Simulation summary

YScAgCu (space group F-43m), (110) surface, 7.2 Å film by DFT-HSE06 → density of states within about 0.2 eV of the Fermi level 0.705 states/eV per atom
IrRh2In3, slab model of the (010) surface, ~13 Å thick ({110} of the parent cubic lattice), outermost In replaced by Ga by DFT-r2SCAN → density of states within about 0.2 eV of the Fermi level 0.533 states/eV per atom
TaNbW6 (space group Imm2), (010) surface, 11.2 Å film by HSE12s → density of states within about 0.2 eV of the Fermi level 0.467 states/eV per atom
Ta5Mn4Rh (space group P4/mmm) by DFT-r2SCAN → density of states within about 0.2 eV of the Fermi level 0.584 states/eV per atom
NbIr (space group #11) by optPBE-vdW → density of states within about 0.2 eV of the Fermi level 0.705 states/eV per atom, mean Fermi velocity 4.772 10⁵ m/s
ScNbC2 (space group P63/mmc), (11-20) surface, 4.8 Å film by DFT-PBEsol → density of states within about 0.2 eV of the Fermi level 0.510 states/eV per atom
TiAsS4 (space group #10), two-dimensional crystal, 2 layers thick by r²SCAN+D3(BJ) → density of states within about 0.2 eV of the Fermi level 0.340 states/eV per atom
La6Al7 (space group #166), (10-11) face, 5.0 Å thick film by DFT-r2SCAN → density of states within about 0.2 eV of the Fermi level 0.787 states/eV per atom